Computed values

ReSbO6 (space group P21/m) by r2SCAN shifted to the HSE06 gap => onset of direct absorption at 1 per μm 3.08 eV, calculated onset above band gap 0.13 eV, onset of direct absorption at 10 per μm 3.48 eV, direct absorption at 589 nm 0.00 per μm, efficiency of an ideal solar cell 0.5 μm thick by direct absorption 3.6 %